DFT-LDA predicts that SrAu4Bi4 (I4/m) has a formation energy of -0.17 eV per atom.

DFT (PBEsol) gives Cr1 Mo1 O8 Sm2 (I-4m2) (+1.5% uniaxial strain along [001]) a magnetic moment of 1.00 μB per atom.

r²SCAN+D3(BJ) gives BiAsTe3 (R3m) a calculated band gap of 0.53 eV.

DFT (PBEsol) predicts that Ga2 K2 O2 S1 Te1 (Pmm2) has a formation energy of -1.12 eV per atom.